Simulation summary

Formula; Symmetry; Theory; Average volume per atom [A^3/atom]
KCu₃O₂; #166; PBEsol; 16.3